formula; case; functional; remark; result
near-interface Si dangling bond backed by three Si, SiO2 on Si(001), model 3; 0.8 Å into the Si from interface 2, total charge -1, reaction: Si-H + H in a bond of the channel → bare Si + H2; hybrid DFT (HSE06); "one path at one site in one model; the bonds that change differ from those named; the reactants have a lower arrangement; this method missed its lab check"; E_TS − E_IS 0.88 eV
a Si dangling bond (backed by three C) near the interface of SiO2 on the polar faces of 4H-SiC; 0.8 Å into the 4H-SiC from interface 1, the Si face, (0001), of 4H-SiC against SiO2, total charge 0, reaction: Si-H + NH3 → Si-NH2 + H2; r²SCAN+rVV10; "one path at one site in one model; the bonds that change differ from those named; a higher saddle may be missing; not checked against measurements"; "E_TS − E_IS 1.82 eV; activation energy of the reverse reaction 1.72 eV"